Formula  System  Method  Remark  NQCC C_Q for Ga-71 [MHz]  EFG tensor asymmetry
low-density amorphous InGaZnO$_4$ (4.75 g/cm³)  Ga atom (bonded to 4 O; 3.43 Å from the defect) at interstitial H (charge -1; as a hydroxyl; nearest metals Ga at 2.5 Å, Zn at 2.7 Å, In at 2.8 Å, In at 3.1 Å and In at 3.1 Å)  r2SCAN meta-GGA  such values missed their lab check; a learned potential made the glass; metals trap two of the electrons, and in HSE06 such forms are almost never as stable as charge +1; includes a lasting rearrangement of the glass  -23.1  0.70